Computed values

Sn at the coherent twin boundary of a Σ3 (111)[1-10] symmetric tilt bicrystal of fcc Rh, substituting for Rh, 1.33 solute atoms per nm² by DFT-r2SCAN (remark: the solute's site lies off the boundary plane) → shortest Sn-Rh contact 2.72 Å, QTAIM (Bader) atomic charge of the Sn solute 0.92 e, solute-induced expansion normal to the boundary (relative to the clean boundary) 0.04 Å